First-principles data

Compound  Case  Functional  Remark  Reactant adsorption energy (negative if bound) [eV]  ΔE_rxn with reactants and products at infinite separation [eV]  ΔE_rxn from isolated reactants to adsorbed products (before desorption) [eV]  Desorption energy E_des of the volatile product [eV]
α-cristobalite SiO2(101) with 4.9 NH2 per nm²  etch step (*O)SiF3 + Cl2(g) → *OCl + SiClF3(g) (Cl2 breaking the last Si-O back bond; once the site has reacted with 2 HF), 1.63 nm² cell  HSE06-D3(BJ)//r2SCAN+rVV10 with a ωB97M-V cluster correction  not checked against measurements; the surface is metastable, as it has a lower form  -0.41  1.57  1.25  0.33